{"formula": "silicon-rich hydrogenated amorphous silicon nitride (SiN:H) with 13% H (modelled as Si52N56H16)", "case": "one NH3 molecule, at one cell's bottleneck, in a ring of 10 Si and 6 N atoms, centred 1.33 Å from the nearest atom of the undisturbed glass, closest contact H to H 1.65 Å", "xc": "r2SCAN+rVV10", "remark": "the glass is a bond-switching model; for the intact gas, which may also react with the glass; a lower path may be missing", "hopping distance for the barrier crossing [Å]": 3.4, "maximum net displacement of a glass atom in the jump over the barrier [Å]": 1.5, "E_m of that single hop from its higher-energy site (coarser settings) [eV]": 1.40, "energy barrier for that single jump from its lower-energy side at coarser settings [eV]": 1.59}